Relaxed structures from a DFT study of O on As's site at the coherent twin boundary on (111) in BAs (F-43m); a rotation twin

They can include metastable forms, forms that only their symmetry keeps from distorting, and reference structures, such as a clean host or a free molecule. Many lattices were held, and may come from another functional. Learned potentials proposed many of the starting structures, and made any amorphous part.

A periodic cell with the fault and a point defect at one site (143 As, 144 B and 1 O atoms, charge +1), relaxed in r2SCAN:
288
Lattice="10.1538 -5.8623 0 0 11.7246 0 0 0 33.2042" pbc="T T T"
B 3.399 0.045 0.039
B 1.739 2.92 0.039
B 5.085 2.935 0
As 8.488 2.94 2.047
As 6.791 5.88 2.047
As 5.089 -2.924 2.055
As 8.479 -2.922 2.058
As 0.011 0.006 2.055
As 6.782 0.009 2.055
As 5.113 2.951 2.08
As 0.013 5.868 2.055
As 3.399 5.868 2.055
As 1.709 8.803 2.058
As 3.407 0.054 2.155
As 1.751 2.923 2.156
B 6.782 -3.897 2.744
B 5.086 -0.975 2.745
B 8.472 -0.969 2.744
B 6.804 1.97 2.733
B 1.699 4.891 2.745
B 5.109 4.907 2.733
B 8.474 4.892 2.742
B 0.017 7.821 2.744
B 3.398 7.821 2.744
B 1.698 -0.963 2.753
B 0.016 1.951 2.753
B 3.501 2.021 3.027
O 3.743 2.162 4.678
As 6.734 -3.889 4.808
As 10.115 -3.902 4.814
As 8.452 -0.978 4.811
As 5.013 -0.893 4.795
As 6.763 1.979 4.791
As 1.733 4.788 4.795
As 5.096 4.867 4.791
As 8.458 4.883 4.811
As -0.001 7.776 4.808
As 3.38 7.808 4.811
As 1.678 10.71 4.813
B 4.913 1.191 5.357
B 3.488 3.658 5.356
B 10.149 -1.962 5.514
B 6.731 -1.909 5.507
B 8.436 0.967 5.507
B 6.779 3.914 5.501
B 10.121 3.871 5.524
B 1.713 6.783 5.507
B 5.056 6.822 5.507
B 8.413 6.829 5.524
B 3.376 9.77 5.514
B 1.352 0.78 5.646
As 5.002 1.018 7.498
As 3.383 3.823 7.498
As 6.74 -1.954 7.567
As 10.135 -1.963 7.575
As 1.664 0.96 7.611
As 8.436 0.967 7.568
As 6.756 3.9 7.572
As 10.133 3.882 7.584
As 1.678 6.814 7.567
As 5.055 6.822 7.568
As 8.428 6.834 7.584
As 3.368 9.759 7.575
B 6.718 0.008 8.214
B 3.366 5.814 8.214
B 8.438 -2.932 8.266
B 3.365 -0.013 8.257
B 10.131 -0.012 8.264
B 1.672 2.921 8.257
B 5.062 2.922 8.273
B 8.437 2.914 8.272
B 6.742 5.849 8.272
B 10.096 5.829 8.282
B 1.68 8.773 8.266
B 5.055 8.779 8.264
As 6.733 0 10.332
As 3.367 5.831 10.331
As 8.44 -2.936 10.359
As 3.369 -0.009 10.355
As 10.132 -0.01 10.355
As 1.677 2.922 10.355
As 5.059 2.921 10.359
As 8.442 2.92 10.362
As 10.131 5.849 10.372
As 6.75 5.851 10.362
As 1.678 8.777 10.359
As 5.057 8.779 10.355
B 6.746 -1.957 11.042
B 8.435 0.965 11.044
B 1.678 6.82 11.042
B 5.053 6.823 11.044
B 10.136 -1.963 11.051
B 1.675 0.967 11.052
B 5.056 0.971 11.053
B 3.368 3.893 11.053
B 6.751 3.897 11.057
B 10.137 3.891 11.056
B 8.439 6.833 11.056
B 3.368 9.76 11.051
As 6.752 -1.958 13.117
As 10.139 -1.963 13.123
As 1.678 0.969 13.125
As 5.061 0.969 13.124
As 8.442 0.966 13.118
As 3.369 3.899 13.124
As 6.754 3.899 13.127
As 10.14 3.898 13.126
As 1.68 6.826 13.117
As 5.057 6.828 13.118
As 8.446 6.832 13.126
As 3.37 9.762 13.123
B 10.139 -3.916 13.814
B 5.062 -0.984 13.813
B 8.446 -0.986 13.811
B 3.37 1.946 13.814
B 6.754 1.945 13.814
B 10.139 1.941 13.807
B 1.678 4.876 13.814
B 5.062 4.877 13.814
B 8.447 4.877 13.814
B 3.369 7.807 13.811
B 6.751 7.81 13.807
B 1.678 10.739 13.814
As 10.143 -3.914 15.889
As 5.066 -0.983 15.888
As 8.45 -0.984 15.887
As 3.374 1.948 15.889
As 6.758 1.947 15.889
As 10.143 1.946 15.885
As 1.681 4.879 15.889
As 5.065 4.879 15.889
As 8.451 4.879 15.889
As 3.373 7.81 15.887
As 6.757 7.811 15.885
As 1.682 10.741 15.889
B 8.45 -2.937 16.577
B 3.374 -0.006 16.579
B 6.759 -0.006 16.579
B 10.143 -0.007 16.578
B 1.682 2.925 16.579
B 5.067 2.925 16.579
B 8.452 2.924 16.577
B 3.374 5.856 16.579
B 6.759 5.857 16.577
B 10.144 5.856 16.579
B 1.681 8.787 16.577
B 5.066 8.787 16.578
As 8.455 -2.935 18.653
As 3.378 -0.004 18.654
As 6.763 -0.004 18.654
As 10.147 -0.004 18.654
As 1.686 2.927 18.654
As 5.071 2.927 18.654
As 8.456 2.927 18.653
As 3.378 5.859 18.654
As 6.763 5.859 18.653
As 10.148 5.858 18.654
As 1.686 8.789 18.653
As 5.07 8.789 18.653
B 6.763 -1.958 19.345
B 10.148 -1.958 19.344
B 1.687 0.973 19.345
B 5.071 0.973 19.345
B 8.456 0.973 19.345
B 3.379 3.905 19.345
B 6.764 3.905 19.344
B 10.148 3.904 19.345
B 1.686 6.836 19.345
B 5.071 6.836 19.345
B 8.456 6.836 19.345
B 3.379 9.767 19.344
As 6.768 -1.956 21.42
As 10.152 -1.955 21.42
As 1.691 0.976 21.42
As 5.075 0.976 21.42
As 8.46 0.976 21.42
As 3.383 3.907 21.42
As 6.768 3.907 21.42
As 10.152 3.907 21.42
As 1.691 6.838 21.42
As 5.075 6.838 21.42
As 8.46 6.838 21.42
As 3.383 9.769 21.42
B 10.153 -3.909 22.111
B 5.076 -0.978 22.111
B 8.46 -0.978 22.111
B 3.384 1.953 22.11
B 6.768 1.953 22.111
B 10.153 1.953 22.111
B 1.691 4.884 22.111
B 5.076 4.884 22.111
B 8.461 4.884 22.111
B 3.383 7.815 22.111
B 6.768 7.815 22.111
B 1.691 10.746 22.111
As 6.772 -3.907 24.185
As 1.695 -0.976 24.184
As 5.08 -0.976 24.185
As 8.465 -0.976 24.185
As 0.003 1.955 24.184
As 3.388 1.955 24.184
As 6.772 1.955 24.185
As 1.696 4.887 24.185
As 5.079 4.887 24.185
As 8.464 4.886 24.184
As 0.003 7.818 24.185
As 3.388 7.818 24.185
B 5.08 -2.929 24.877
B 8.466 -2.93 24.877
B 0.004 0.002 24.877
B 3.388 0.002 24.876
B 6.774 0.001 24.879
B 1.696 2.933 24.876
B 5.08 2.932 24.877
B 8.465 2.932 24.877
B 0.004 5.864 24.877
B 3.388 5.865 24.879
B 6.772 5.864 24.877
B 1.696 8.796 24.877
As 5.085 -2.926 26.973
As 8.471 -2.928 26.973
As 0.008 0.004 26.974
As 3.393 0.004 26.972
As 6.779 0.002 26.976
As 1.701 2.935 26.972
As 5.084 2.935 26.972
As 8.469 2.934 26.972
As 0.009 5.866 26.973
As 3.392 5.868 26.976
As 6.776 5.866 26.972
As 1.7 8.799 26.973
B 6.778 -3.904 27.668
B 1.702 -0.971 27.67
B 5.085 -0.972 27.671
B 8.474 -0.975 27.674
B 0.011 1.959 27.67
B 3.393 1.958 27.669
B 6.777 1.958 27.67
B 1.701 4.889 27.671
B 5.085 4.889 27.67
B 8.469 4.889 27.669
B 0.009 7.821 27.668
B 3.393 7.826 27.674
As 6.781 -3.902 29.737
As 1.705 -0.968 29.742
As 5.089 -0.969 29.743
As 8.479 -0.975 29.747
As 0.015 1.96 29.742
As 3.396 1.96 29.74
As 6.78 1.959 29.741
As 1.706 4.891 29.743
As 5.087 4.891 29.741
As 8.472 4.891 29.739
As 0.012 7.823 29.737
As 3.396 7.83 29.747
B 8.475 -4.878 30.426
B 3.397 -1.935 30.446
B 6.783 -1.948 30.43
B 1.708 0.985 30.437
B 5.087 0.984 30.435
B 8.475 0.982 30.429
B 0.024 3.908 30.446
B 3.396 3.912 30.435
B 6.779 3.913 30.432
B 1.705 6.848 30.43
B 5.089 6.847 30.429
B 0.014 9.778 30.426
As 8.478 -4.877 32.496
As 3.4 -1.927 32.531
As 6.786 -1.947 32.501
As 1.712 0.988 32.516
As 5.09 0.988 32.511
As 8.477 0.982 32.499
As 0.032 3.907 32.531
As 3.402 3.913 32.511
As 6.782 3.915 32.507
As 1.708 6.849 32.501
As 5.09 6.849 32.498
As 0.016 9.78 32.496
B 5.092 -2.921 33.193
B 8.481 -2.925 33.194
B 0.016 0.008 33.19
B 6.784 0.008 33.191
B 8.481 2.939 33.185
B 0.017 5.869 33.193
B 3.399 5.87 33.191
B 6.786 5.874 33.185
B 1.707 8.806 33.194

A periodic cell with the fault and a point defect at one site (143 As, 144 B and 1 O atoms, charge +1), relaxed in r2SCAN:
288
Lattice="10.1538 -5.8623 0 0 11.7246 0 0 0 33.2042" pbc="T T T"
B 1.699 2.956 -0.002
B 5.071 2.956 -0.002
B 3.385 0.068 0.055
As 8.462 -2.907 2.049
As 10.142 0.038 2.036
As 8.462 2.955 2.049
As 3.385 5.886 2.045
As 6.782 5.901 2.035
As 5.073 -2.904 2.054
As 0.002 0.02 2.051
As 6.768 0.02 2.052
As 1.692 2.975 2.077
As 5.079 2.976 2.077
As 1.696 8.821 2.054
As 3.385 0.11 2.18
B 6.772 -3.881 2.737
B 8.462 -0.956 2.737
B 1.696 -0.948 2.748
B 5.074 -0.948 2.748
B 0.001 1.971 2.733
B 6.769 1.971 2.733
B 10.152 1.981 2.737
B 1.663 4.93 2.719
B 5.108 4.931 2.719
B 8.461 4.907 2.736
B 3.385 7.836 2.74
B 3.386 2.161 3.03
O 3.388 2.417 4.491
As 10.132 -3.897 4.799
As 5.072 -1.008 4.808
As 8.464 -0.989 4.808
As 6.792 1.965 4.8
As 1.691 4.865 4.775
As 5.079 4.866 4.775
As 8.459 4.874 4.807
As 0.01 7.8 4.805
As 3.384 7.803 4.808
As 6.759 7.8 4.805
As 1.696 10.717 4.809
B 3.386 3.695 5.221
B 6.791 -1.981 5.522
B 8.484 0.952 5.518
B 0.004 3.906 5.508
B 6.765 3.906 5.507
B 10.131 3.881 5.522
B 1.702 6.811 5.502
B 5.067 6.812 5.502
B 8.439 6.815 5.518
B 3.384 9.751 5.529
B 1.397 0.803 5.625
B 5.371 0.803 5.625
As 3.384 3.801 7.444
As 6.771 -1.991 7.584
As 10.153 -1.976 7.573
As 1.695 0.954 7.603
As 5.072 0.954 7.604
As 8.467 0.952 7.581
As 6.769 3.887 7.573
As 10.151 3.871 7.583
As 1.696 6.802 7.564
As 5.071 6.802 7.564
As 8.454 6.814 7.581
As 3.384 9.733 7.586
B 3.384 5.785 8.202
B 8.467 -2.959 8.275
B 3.384 -0.046 8.27
B 6.793 -0.045 8.278
B 1.695 2.911 8.254
B 5.074 2.912 8.254
B 8.455 2.903 8.275
B 0.006 5.835 8.271
B 6.762 5.835 8.271
B 10.128 5.817 8.278
B 1.693 8.754 8.272
B 5.074 8.754 8.272
As 3.384 5.815 10.324
As 8.463 -2.955 10.366
As 3.383 -0.029 10.367
As 6.77 -0.026 10.371
As 1.695 2.908 10.352
As 5.072 2.908 10.352
As 8.458 2.907 10.366
As 0 5.837 10.362
As 6.767 5.837 10.361
As 10.151 5.836 10.37
As 1.692 8.762 10.363
As 5.075 8.762 10.363
B 1.698 6.805 11.045
B 5.068 6.805 11.045
B 6.767 -1.983 11.058
B 1.691 0.955 11.054
B 5.075 0.955 11.054
B 8.463 0.953 11.059
B 0.002 3.884 11.055
B 3.383 3.88 11.051
B 6.765 3.883 11.055
B 8.457 6.816 11.059
B 0 9.742 11.058
B 3.383 9.741 11.058
As 6.767 -1.974 13.129
As 1.692 0.958 13.126
As 5.075 0.958 13.127
As 8.461 0.957 13.129
As 0.001 3.888 13.126
As 3.384 3.888 13.123
As 6.766 3.888 13.126
As 1.696 6.815 13.12
As 5.071 6.815 13.12
As 8.46 6.819 13.129
As 3.384 9.75 13.128
As 0 9.75 13.128
B 10.152 -3.927 13.816
B 5.075 -0.995 13.816
B 8.461 -0.997 13.815
B 3.383 1.936 13.815
B 6.768 1.935 13.816
B 1.693 4.865 13.815
B 5.074 4.865 13.815
B 8.459 4.865 13.815
B 0.002 7.795 13.812
B 3.383 7.795 13.814
B 6.764 7.795 13.812
B 1.691 10.729 13.816
As 5.076 -0.989 15.89
As 8.461 -0.99 15.89
As -0.001 1.942 15.89
As 3.384 1.942 15.89
As 6.768 1.942 15.891
As 1.692 4.873 15.89
As 5.075 4.873 15.89
As 8.46 4.872 15.89
As 0.001 7.803 15.888
As 3.384 7.803 15.889
As 6.767 7.803 15.888
As 1.692 10.736 15.89
B 8.46 -2.943 16.579
B 3.384 -0.011 16.58
B 6.768 -0.011 16.58
B 1.691 2.92 16.58
B 5.076 2.92 16.58
B 8.461 2.919 16.579
B 0 5.85 16.579
B 3.384 5.851 16.58
B 6.768 5.85 16.579
B 10.153 5.851 16.58
B 1.692 8.782 16.579
B 5.075 8.782 16.579
As 8.461 -2.935 18.654
As 3.384 -0.004 18.654
As 6.769 -0.004 18.654
As 1.692 2.927 18.654
As 5.076 2.927 18.654
As 8.462 2.927 18.654
As 0 5.858 18.654
As 3.384 5.859 18.655
As 6.769 5.858 18.654
As 1.692 8.79 18.654
As 5.076 8.79 18.654
As -0.001 11.721 18.654
B 6.769 -1.957 19.344
B 1.692 0.974 19.344
B 5.077 0.974 19.344
B 8.461 0.974 19.344
B -0.001 3.905 19.344
B 3.384 3.906 19.345
B 6.769 3.905 19.344
B 1.692 6.837 19.344
B 5.076 6.837 19.344
B 8.461 6.837 19.344
B 0 9.768 19.344
B 3.384 9.768 19.344
As 8.461 -4.881 21.419
As 3.385 -1.95 21.418
As 6.769 -1.95 21.418
As 1.692 0.981 21.418
As 5.077 0.981 21.418
As 8.462 0.981 21.419
As 0 3.912 21.418
As 3.385 3.913 21.419
As 6.769 3.912 21.418
As 1.692 6.844 21.419
As 5.077 6.844 21.419
As 0 9.775 21.418
B 6.769 -3.903 22.109
B 1.692 -0.972 22.109
B 5.077 -0.972 22.109
B 8.462 -0.972 22.109
B 0 1.959 22.109
B 3.385 1.959 22.108
B 6.769 1.959 22.109
B 1.692 4.891 22.109
B 5.077 4.891 22.109
B 8.461 4.89 22.109
B 0 7.822 22.109
B 3.385 7.822 22.109
As 6.77 -3.897 24.182
As 1.693 -0.966 24.182
As 5.077 -0.966 24.182
As 8.462 -0.966 24.182
As 0.001 1.965 24.181
As 3.385 1.965 24.181
As 6.769 1.965 24.181
As 1.693 4.897 24.182
As 5.077 4.897 24.182
As 8.462 4.896 24.182
As 0.001 7.828 24.182
As 3.385 7.828 24.182
B 5.077 -2.918 24.874
B 8.463 -2.919 24.873
B 0.001 0.012 24.874
B 3.385 0.012 24.874
B 6.77 0.012 24.874
B 1.693 2.944 24.873
B 5.077 2.944 24.873
B 8.461 2.943 24.873
B 0.001 5.874 24.873
B 3.385 5.876 24.875
B 6.77 5.874 24.873
B 1.693 8.806 24.874
As 5.077 -2.912 26.969
As 8.463 -2.914 26.968
As 0.001 0.017 26.969
As 3.385 0.018 26.969
As 6.769 0.017 26.969
As 1.694 2.949 26.968
As 5.076 2.949 26.968
As 8.461 2.948 26.968
As 0.001 5.88 26.968
As 3.385 5.883 26.972
As 6.77 5.88 26.968
As 1.693 8.812 26.97
B 6.77 -3.889 27.663
B 1.694 -0.958 27.667
B 5.077 -0.958 27.667
B 8.463 -0.959 27.664
B 0.003 1.973 27.665
B 3.385 1.972 27.665
B 6.768 1.973 27.665
B 1.694 4.904 27.665
B 5.077 4.904 27.665
B 8.462 4.903 27.664
B 0 7.835 27.663
B 3.385 7.841 27.67
As 6.771 -3.886 29.732
As 1.694 -0.952 29.739
As 5.076 -0.953 29.739
As 8.463 -0.956 29.734
As 0.004 1.976 29.735
As 3.385 1.976 29.736
As 6.766 1.976 29.735
As 1.694 4.908 29.734
As 5.076 4.908 29.734
As 8.461 4.906 29.734
As 0 7.839 29.732
As 3.385 7.847 29.744
B 8.465 -4.862 30.419
B 3.385 -1.917 30.445
B 6.77 -1.932 30.424
B 1.696 1 30.433
B 5.074 1 30.433
B 8.459 1 30.42
B 0.003 3.93 30.426
B 3.385 3.93 30.426
B 6.767 3.93 30.426
B 1.693 6.865 30.424
B 5.078 6.865 30.424
B 0.001 9.793 30.424
As 8.467 -4.859 32.488
As 3.385 -1.902 32.532
As 6.769 -1.93 32.495
As 1.697 1.008 32.511
As 5.073 1.008 32.511
As 8.457 1.003 32.488
As 0.005 3.935 32.5
As 3.385 3.933 32.499
As 6.765 3.935 32.5
As 1.693 6.869 32.494
As 5.077 6.869 32.493
As 0 9.795 32.495
B 5.076 -2.901 33.19
B 8.465 -2.907 33.183
B 0.003 0.024 33.185
B 6.767 0.024 33.185
B 10.148 0.031 33.176
B 8.459 2.955 33.183
B 3.385 5.889 33.182
B 6.776 5.894 33.176
B 1.694 8.824 33.19

A periodic cell with the fault and a point defect at one site (143 As, 144 B and 1 O atoms, charge +1), relaxed in r2SCAN:
288
Lattice="10.1538 -5.8623 0 0 11.7246 0 0 0 33.2042" pbc="T T T"
As 3.387 -0.024 2.047
As 6.778 -0.006 2.042
As 1.664 2.947 2.046
As 5.098 2.941 2.047
As 10.152 -5.86 2.055
As 8.458 -2.932 2.053
As 10.153 0.003 2.053
As 8.466 2.933 2.053
As 3.381 5.862 2.055
As 6.764 5.856 2.059
As 1.695 8.8 2.059
As 5.077 8.788 2.054
B 3.379 1.957 2.396
B 5.095 -0.974 2.737
B 8.464 -0.979 2.747
B 6.775 1.937 2.737
B 0.005 7.821 2.75
B 6.768 7.809 2.75
B 10.145 -3.911 2.75
B 1.691 -0.965 2.754
B 1.69 4.894 2.75
B 5.065 4.88 2.754
B 8.46 4.886 2.751
B 3.383 7.816 2.751
As 5.07 -1.001 4.809
As 8.452 -0.971 4.819
As 1.765 -0.848 4.822
As 0.013 1.986 4.821
As 6.787 1.973 4.809
As 5.002 4.758 4.822
As 1.672 4.859 4.821
As 8.468 4.892 4.821
As 0.029 7.847 4.819
As 3.383 7.808 4.821
As 6.758 7.777 4.819
O 2.983 2.186 5.143
B 8.481 -4.884 5.515
B 6.782 -1.978 5.521
B 3.38 -1.95 5.516
B 10.123 -1.935 5.51
B 8.489 0.979 5.521
B 1.876 1.278 5.511
B 3.217 3.6 5.51
B 6.764 3.911 5.516
B 1.701 6.824 5.515
B 5.043 6.771 5.51
B 0.043 9.835 5.51
B 5.363 0.813 5.638
As 8.468 -4.885 7.583
As 3.386 -1.954 7.584
As 6.77 -1.965 7.588
As 10.151 -1.951 7.589
As 1.71 1.013 7.589
As 5.075 0.979 7.617
As 8.472 0.984 7.588
As 3.364 3.876 7.589
As 6.77 3.909 7.584
As 1.697 6.835 7.583
As 5.072 6.823 7.578
As 0.013 9.785 7.578
B 8.466 -2.934 8.281
B 0.016 0.011 8.264
B 3.379 -0.004 8.281
B 6.798 -0.015 8.285
B 1.685 2.937 8.324
B 5.078 2.94 8.282
B 8.469 2.941 8.272
B 3.384 5.845 8.264
B 0.006 5.862 8.281
B 6.773 5.862 8.273
B 1.695 8.793 8.273
B 5.074 8.784 8.272
As 8.463 -2.931 10.373
As 0.007 0.006 10.364
As 3.387 0.001 10.375
As 6.774 -0.001 10.379
As 1.687 2.936 10.397
As 5.079 2.931 10.376
As 8.466 2.936 10.367
As 0.002 5.863 10.374
As 3.385 5.856 10.364
As 6.772 5.862 10.367
As 1.695 8.793 10.367
As 5.077 8.789 10.367
B 8.465 -4.886 11.062
B 3.386 -1.955 11.063
B 6.769 -1.958 11.064
B 10.15 -1.95 11.077
B 1.694 0.979 11.072
B 5.079 0.977 11.068
B 8.466 0.981 11.064
B 3.385 3.908 11.072
B 6.772 3.909 11.064
B 1.696 6.839 11.062
B 5.077 6.835 11.06
B 0.004 9.775 11.06
As 8.463 -4.885 13.133
As 3.385 -1.954 13.134
As 6.768 -1.953 13.135
As 10.15 -1.951 13.142
As 1.693 0.976 13.139
As 5.078 0.978 13.137
As 8.462 0.98 13.135
As 3.387 3.91 13.139
As 6.771 3.91 13.134
As 1.694 6.84 13.133
As 5.077 6.839 13.131
As 0.002 9.773 13.131
B 6.769 -3.909 13.821
B 1.693 -0.977 13.824
B 5.077 -0.977 13.823
B 8.459 -0.974 13.826
B 0 1.955 13.824
B 3.385 1.955 13.825
B 6.77 1.956 13.823
B 1.692 4.887 13.824
B 5.078 4.887 13.824
B 8.463 4.886 13.822
B 0.001 7.819 13.821
B 3.385 7.817 13.822
As 6.768 -3.907 15.894
As 10.153 -3.907 15.896
As 1.692 -0.977 15.896
As 5.076 -0.976 15.896
As 8.459 -0.975 15.897
As 3.384 1.955 15.896
As 6.769 1.956 15.896
As 1.692 4.887 15.896
As 5.077 4.887 15.896
As 8.461 4.886 15.895
As -0.001 7.818 15.894
As 3.384 7.817 15.895
B 5.076 -2.931 16.584
B 8.46 -2.93 16.584
B -0.001 0.001 16.584
B 3.383 0.001 16.585
B 6.767 0.002 16.585
B 10.153 0.001 16.584
B 1.691 2.932 16.584
B 5.076 2.932 16.585
B 8.461 2.932 16.584
B 3.384 5.863 16.584
B 6.769 5.863 16.584
B 1.692 8.794 16.584
As 10.152 -5.862 18.657
As 5.075 -2.931 18.656
As 8.459 -2.931 18.656
As 3.383 0 18.657
As 6.767 0.001 18.657
As 10.152 0.001 18.656
As 1.691 2.932 18.657
As 5.075 2.932 18.657
As 8.46 2.932 18.656
As 3.383 5.863 18.657
As 6.768 5.863 18.657
As 1.691 8.794 18.657
B 8.46 -4.885 19.346
B 3.383 -1.954 19.345
B 6.767 -1.954 19.346
B 10.152 -1.954 19.345
B 1.69 0.978 19.346
B 5.075 0.978 19.346
B 8.46 0.978 19.346
B 3.383 3.909 19.346
B 6.768 3.909 19.345
B 10.152 3.909 19.346
B 1.691 6.84 19.346
B 5.075 6.84 19.346
As 6.767 -1.954 21.418
As 10.151 -1.954 21.417
As 1.69 0.977 21.418
As 5.074 0.977 21.418
As 8.459 0.977 21.418
As 3.382 3.908 21.418
As 6.767 3.908 21.418
As 10.151 3.908 21.418
As 1.69 6.839 21.418
As 5.074 6.839 21.418
As 8.459 6.839 21.418
As 3.382 9.77 21.418
B 10.151 -3.908 22.107
B 5.074 -0.977 22.107
B 8.459 -0.977 22.107
B 3.382 1.954 22.107
B 6.766 1.954 22.107
B 10.151 1.954 22.107
B 1.689 4.885 22.107
B 5.074 4.885 22.107
B 8.459 4.885 22.107
B 3.382 7.816 22.107
B 6.766 7.816 22.107
B 1.689 10.747 22.107
As 10.15 -3.908 24.178
As 5.074 -0.978 24.178
As 8.458 -0.978 24.177
As 3.381 1.954 24.178
As 6.766 1.954 24.178
As 10.151 1.954 24.177
As 1.689 4.885 24.178
As 5.074 4.885 24.178
As 8.458 4.885 24.177
As 3.381 7.816 24.177
As 6.766 7.816 24.177
As 1.689 10.747 24.178
B 8.458 -2.932 24.869
B 3.381 -0.001 24.868
B 6.766 -0.001 24.868
B 10.15 0 24.869
B 1.689 2.931 24.869
B 5.073 2.931 24.868
B 8.458 2.931 24.868
B 3.381 5.862 24.868
B 6.766 5.862 24.869
B 10.15 5.862 24.868
B 1.689 8.793 24.869
B 5.073 8.792 24.868
As 8.457 -2.932 26.962
As 3.381 -0.001 26.962
As 6.766 -0.001 26.961
As 10.15 0 26.962
As 1.688 2.931 26.962
As 5.073 2.931 26.962
As 8.459 2.931 26.962
As 3.381 5.862 26.962
As 6.766 5.862 26.962
As 10.15 5.862 26.962
As 1.689 8.792 26.962
As 5.073 8.792 26.962
B 10.149 -3.909 27.657
B 5.073 -0.978 27.655
B 8.458 -0.978 27.657
B 3.381 1.954 27.656
B 6.766 1.954 27.655
B 10.151 1.954 27.659
B 1.688 4.885 27.657
B 5.074 4.885 27.657
B 8.457 4.884 27.658
B 3.381 7.816 27.658
B 6.766 7.815 27.659
B 1.688 10.746 27.657
As 10.148 -3.908 29.725
As 5.074 -0.98 29.723
As 8.457 -0.977 29.725
As 3.381 1.954 29.724
As 6.768 1.954 29.723
As 10.151 1.954 29.727
As 1.687 4.887 29.726
As 5.074 4.886 29.725
As 8.459 4.885 29.727
As 3.381 7.815 29.727
As 6.766 7.815 29.727
As 1.688 10.746 29.725
B 3.381 -1.953 30.414
B 6.766 -1.955 30.416
B 10.15 -1.954 30.414
B 1.687 0.976 30.41
B 5.076 0.976 30.406
B 8.459 0.977 30.416
B 3.381 3.91 30.41
B 6.765 3.907 30.414
B 10.15 3.908 30.42
B 1.689 6.84 30.42
B 5.074 6.84 30.42
B 8.457 6.839 30.42
As 6.766 -1.956 32.487
As 10.142 -1.949 32.487
As 1.684 0.975 32.483
As 5.08 0.973 32.477
As 8.46 0.978 32.487
As 3.38 3.914 32.483
As 6.772 3.912 32.488
As 10.152 3.909 32.492
As 1.689 6.841 32.493
As 5.074 6.839 32.492
As 8.457 6.839 32.493
As 3.382 9.764 32.488
B 3.385 0.004 33.149
B 5.072 2.926 33.15
B 5.076 -2.931 33.185
B 8.456 -2.932 33.185
B 6.77 -0.002 33.176
B 10.151 0.003 33.185
B 1.688 2.932 33.152
B 8.459 2.93 33.184
B 3.381 5.865 33.186
B 6.764 5.861 33.189
B 10.149 5.862 33.186
B 1.689 8.796 33.189
